tetragonal barium peroxide (#139), biaxially strained by -1.6% in the (100) plane | DFT-PBE | strain energy 3.633 meV/atom | direction-averaged in-plane stress σip (positive for tension) -2.099 GPa
delta2-molybdenum mononitride, biaxially strained by -1.6% in the (10-10) plane | PET-OMat-S (machine-learned potential) | strain energy 10.81 meV/atom | direction-averaged in-plane stress σip (positive for tension) -10.92 GPa
tungsten ditelluride, two-dimensional (2D) nanosheet, -0.8% in-plane uniaxial strain perpendicular to the shortest lattice vector | DFT-PBE | strain energy 0.646 meV/atom | σ2D (uniaxial, tensile positive) -0.701 N/m
Ag2GaAlO4 (P-6m2), -1.6% biaxial strain in the (10-10) plane | DFT-PBE | strain energy 7.272 meV/atom | direction-averaged in-plane stress σip (positive for tension) -6.094 GPa
Zn2AsBr (R3m), +0.75% uniaxial strain along [11-20] | DFT (LDA) | strain energy 0.174 meV/atom | uniaxial stress (+ tensile, − compressive) 0.447 GPa
In4AlAs5 (#119), -2.4% strain along [100], no Poisson relaxation | DFT-PBEsol | strain energy 5.428 meV/atom | uniaxial stress (+ tensile, − compressive) -2.603 GPa
HfTi4C2N3 (#160), biaxially strained by +0.5% in the (0001) plane | GFN1-xTB (tight binding) | strain energy 0.876 meV/atom | direction-averaged in-plane stress σip (positive for tension) 2.156 GPa
NbMnCoAl (#216), biaxially strained by -1.5% in the (001) plane | DFT-PBE (remark: doubtful: it includes the strain energy of another functional's geometry) | strain energy 16.52 meV/atom
NaMnAsO4 (#62), under +2.4% shear between [010] and [100] | PET-OMat-S (machine-learned potential) (remark: not the ground state) | strain energy 0.911 meV/atom | shear stress component 0.906 GPa
CdZnS2 (#115), +2.25% equibiaxial strain in (001), other strain components zero | MACE-MPA-0 (machine-learned potential) | strain energy 8.520 meV/atom | direction-averaged in-plane stress σip (positive for tension) 2.483 GPa
thallium gallium telluride (#140), -4.5% axial strain in the [001] direction | DFT-PBEsol | strain energy 11.85 meV/atom | uniaxial stress (+ tensile, − compressive) -2.824 GPa
BaSrHfZrO6 (#166), -2% axial strain in the [1-100] direction | PET-MAD-S 1.6 (machine-learned potential) | strain energy 4.444 meV/atom | uniaxial stress (+ tensile, − compressive) -4.928 GPa
cubic perovskite KNiF3 (Pm-3m), +1.5% biaxial strain in the (001) plane | MACE-MPA-0 (machine-learned potential) (remark: not the ground state) | strain energy 2.356 meV/atom | direction-averaged in-plane stress σip (positive for tension) 1.800 GPa
zinc indium telluride (#82), biaxially strained by +1.6% in the (001) plane | PBE+D3 | strain energy 2.143 meV/atom | direction-averaged in-plane stress σip (positive for tension) 0.615 GPa
KHF2 (I4/mcm), +1.2% biaxial strain in the (110) plane | DFT (LDA) | strain energy 0.381 meV/atom | direction-averaged in-plane stress σip (positive for tension) 0.908 GPa
rutile titanium dioxide, biaxially strained by +3% in the (110) plane | DFT-PBEsol | strain energy 32.56 meV/atom | direction-averaged in-plane stress σip (positive for tension) 15.74 GPa
MoCrO6 (Amm2), +1.5% biaxial strain in the (001) plane | MACE-MPA-0 (machine-learned potential) | strain energy 2.247 meV/atom | direction-averaged in-plane stress σip (positive for tension) 1.579 GPa
BiSbSeTe2 (P1), +4.5% shear strain between [100] and [001] | r2SCAN+D3(BJ) | strain energy 4.916 meV/atom | shear stress component 1.044 GPa
Ba2SnTiO6 (P4/mmm), +1% uniaxial strain along [100] | PET-OMat-S (machine-learned potential) | strain energy 0.885 meV/atom | uniaxial stress (+ tensile, − compressive) 2.018 GPa
Al2PAs (R3m), +3.6% shear strain between [0001] and [1-100] | GFN1-xTB (tight binding) | strain energy 2.405 meV/atom | shear stress component 0.982 GPa
InSc2AlO6 (R3), +1.5% biaxial strain in the (0001) plane | PET-OMAD-S (machine-learned potential) | strain energy 5.622 meV/atom | direction-averaged in-plane stress σip (positive for tension) 5.385 GPa
InGa4AlSb6 (#8), biaxially strained by +1.5% in the (001) plane | PET-OMat-S (machine-learned potential) | strain energy 3.349 meV/atom | direction-averaged in-plane stress σip (positive for tension) 1.129 GPa
MnNiCl4 (Cmmm), +2.25% shear strain between [001] and [010] | PET-OMat-S (machine-learned potential) | strain energy 0.695 meV/atom | shear stress component 0.478 GPa
wurtzite cadmium telluride (#186), -1% axial strain in the [0001] direction | DFT-PBE | strain energy 0.658 meV/atom | uniaxial stress (+ tensile, − compressive) -0.499 GPa